Simulation summary

| Formula | System | Theory | Remark | Internuclear distance of the copper-oxygen bond [angstrom] |
|---|---|---|---|---|
| clean Cu2O(111) slab | surface Cu atom (bonded to O; 1.1 Å below the adsorbate-free surface's top heavy atom; one of 4 alike) beside reacted SiHMe3 (split into C3H9Si (on O) and OH (with O from the slab, with no bond to the surface)), coverage 0.81 per nm² | r2SCAN+rVV10 | another termination may be more stable; the surface is metastable, as it has a lower form; includes a rearrangement of the slab; other products may be lower | 1.89 |